First-principles data

monoclinic B2NP (space group Cm, #8), uniaxially strained by -2.4% along [001] by PBE+D3 -> energy relative to the unstrained cell 7.053 meV/atom, uniaxial stress, positive in tension -9.369 GPa